Computed values

| Formula | Case | Functional | Remark | Activation barrier for ferroelectric switching [meV per formula unit] |
|---|---|---|---|---|
| wurtzite GaN with Mg on 8.33% of the cation sites and Ge on 8.33% of the cation sites | stress-free, one quasi-random Ga40Mg4Ge4N48 cell, uniform polarization reversal through the layered hexagonal structure | HSE06 on r2SCAN+rVV10 geometries | not checked against measurements | 437.8 |